GeBi2Sb2Te7 (P3m1) by GLLB-SC -> computed band gap 0.56 eV
Ni3Au2Ag3Sn4 (P2/m) by PBEsol (remark: doubtful: it includes the strain energy of another functional's geometry) -> formation energy -0.06 eV/atom